First-principles data

We ran r²SCAN on Y3AgAl8 in R3m and found that its interband ε2 (3 eV) is 16 and its interband ε2 (5 eV) is 6.3.
We ran r²SCAN on Ba2PdCuSn4 in Amm2 and found that its states at the Fermi level per eV per atom of its element (Ba 5d) is 0.43, its states at the Fermi level per eV per atom of its element (Pd 4d) is 0.22, its states at the Fermi level per eV per atom of its element (Cu 3d) is 0.15, its states at the Fermi level per eV per atom of its element (Sn 5s) is 0.045 and its states at the Fermi level per eV per atom of its element (Sn 5p) is 0.45.
We ran r²SCAN on Sc2AgGe2 in P4/mbm and found that its field gradient Vzz (Ge) is -10.9 ×10²¹ V/m², its field gradient's asymmetry (Ge) is 0.18, its quadrupole coupling size (Ge) is 51.4 MHz and its highest NQR line (Ge) is 8.55 MHz.
We ran r²SCAN+rVV10 on In2TaBr8 in P-1 and found that its mean electron mass is 0.38 electron masses.
We ran r²SCAN on Co5Ni in Cm and found that its states at the Fermi level is 0.78 per eV per atom.
When MgNi3Zn2 in P4/mmm is calculated with r²SCAN, the energy of formation is -0.20 eV per atom.
When Zr5FePt2 in Pbam is calculated with r²SCAN, the mean Bader charge (Zr) is 1.39 e, the mean Bader charge (Fe) is -2.12 e and the mean Bader charge (Pt) is -2.40 e.
We ran r²SCAN on TmMn2 in P63/mmc and found that its width of hyperbolic range is 0.00 eV and its mean interband ε2 from 800 to 2500 nm is 34.
When Sc3Pd3In2Sn in Amm2 is calculated with r²SCAN, the states at the Fermi level per eV per atom of its element (Sc 3d) is 0.74, the states at the Fermi level per eV per atom of its element (Pd 4d) is 0.10, the states at the Fermi level per eV per atom of its element (In 5s) is 0.015, the states at the Fermi level per eV per atom of its element (In 5p) is 0.31, the states at the Fermi level per eV per atom of its element (Sn 5s) is 0.020 and the states at the Fermi level per eV per atom of its element (Sn 5p) is 0.26.
We ran r²SCAN on Ag8GeS6 in Pna21 and found that its nearest neighbours (Ge–S) is 2.21 Å and its nearest neighbours (Ag–S) is 2.43 Å.
We ran HSE06 on C7H9NOS in P21/c and found that its calculated least direct gap is 4.70 eV and its calculated band gap with spin-orbit coupling is 4.70 eV.
We ran r²SCAN+U shifted to the HSE06 gap on AgCoF4 in Cmmm and found that its refractive index at 589 nm (along a) is 1.75, its refractive index at 589 nm (along b) is 3.35 and its refractive index at 589 nm (along c) is 2.03.
We ran r²SCAN+rVV10 on Nd2Br3 in C2/m and found that its hole mass (along b) is 2.2 m_e, its hole mass (at 4° from [10−1]) is 2.8 m_e and its hole mass (at 20° from the normal to the ab plane) is 6.9 m_e.
When CePa4O10 in I4/mmm is calculated with HSE06, the calculated band gap is 0.00 eV.
We ran r²SCAN on Pt3Tl2 in P63/mmc and found that its electrons per atom (filled shells, Pt 5d) is 9.0, its band centre from the Fermi level (filled shells, Pt 5d) is -2.95 eV, its electrons per atom (filled shells, Tl 6s) is 1.4, its band centre from the Fermi level (filled shells, Tl 6s) is -6.77 eV, its electrons per atom (filled shells, Tl 6p) is 1.8 and its band centre from the Fermi level (filled shells, Tl 6p) is -3.98 eV.
When Ga3O3N in Pm is calculated with r²SCAN, the hole mass (along b) is 2.2 m_e and the hole mass (at 4° from c) is 13 m_e.
We ran r²SCAN on Mg6AlS8 in Fm-3m and found that its energy of formation is -1.47 eV per atom.
When La4PdGe3 in Pmm2 is calculated with HSE06, the calculated band gap is 0.00 eV.
When Na4LiOsO6 in C2/m is calculated with r²SCAN, the Neel temperature is 36 K, the mean field temperature is 50 K, the Curie Weiss temperature is 17 K, the magnon bandwidth is 42 meV, the fastest magnon speed is 8.8 km/s and the slowest magnon speed is 4.0 km/s.
We ran r²SCAN + SOC on Bi2O2Se in C2/c and found that its r2SCAN gap with the coupling is 1.12 eV.
When Ca2Cu2Ge in C2/c is calculated with r²SCAN, the mean Bader basin volume (Ca) is 14.3 Å³, the mean Bader basin volume (Cu) is 20.8 Å³ and the mean Bader basin volume (Ge) is 29.1 Å³.
We ran r²SCAN on LaPdGa4 in Cmcm and found that its absorption of a small sphere in water (400 to 700 nm) is 15 μm²/μm³ and its absorption of a small sphere in water (700 to 1350 nm) is 3.6 μm²/μm³.
We ran r²SCAN on BaCa2Ga2Ge2 in Immm and found that its interband ε2 (3 eV) is 12 and its interband ε2 (5 eV) is 7.4.
We ran r²SCAN on Rh6IrCu in C2/m and found that its states at the Fermi level per eV per atom of its element (Rh 4d) is 1.03, its states at the Fermi level per eV per atom of its element (Ir 5d) is 1.12 and its states at the Fermi level per eV per atom of its element (Cu 3d) is 0.38.
We ran r²SCAN on Sc4IrGa12 in Im-3m and found that its electrons per atom (filled shells, Sc 3d) is 2.0, its band centre from the Fermi level (filled shells, Sc 3d) is -2.13 eV, its electrons per atom (filled shells, Ir 5d) is 8.1, its band centre from the Fermi level (filled shells, Ir 5d) is -3.16 eV, its electrons per atom (filled shells, Ga 4s) is 1.1 and its band centre from the Fermi level (filled shells, Ga 4s) is -6.56 eV.
We ran HSE06 on LiPaPN in P4/nmm and found that its calculated band gap is 0.53 eV.
We ran r²SCAN on IrPt2Zn6 in C2/m and found that its elastic constant (C46) is -3.5 GPa.
When MgPd6In in P-6m2 is calculated with r²SCAN, the permittivity at 633 nm (ε1) is -8.0 and the permittivity at 633 nm (ε2) is 20.
We ran r²SCAN+rVV10 on CsLiThS3 in Cmcm and found that its electron density of states mass is 2.4 m_e, its effective density of conduction states at 300 K is 9.6e+19 per cm³, its distance to the next conduction band is 0.25 eV, its hole mass is 2.0 m_e, its hole density of states mass is 3.1 m_e and its effective density of valence states at 300 K is 1.3e+20 per cm³.
We ran HSE06 on Ca3Si2O6(OH)2·2H2O in Cc and found that its calculated band gap is 6.56 eV.
We ran r²SCAN+rVV10 on Au(AsF6)2 in P-1 and found that its shear modulus is 8.5 GPa, its Young's modulus is 22.5 GPa, its Poisson ratio is 0.32, its density is 4.90 g/cm³, its hydrostatic bulk modulus is 19.4 GPa and its universal anisotropy index is 2.3.
When Sc2AgAu in P4/mmm is calculated with r²SCAN, the energy of formation is -0.57 eV per atom.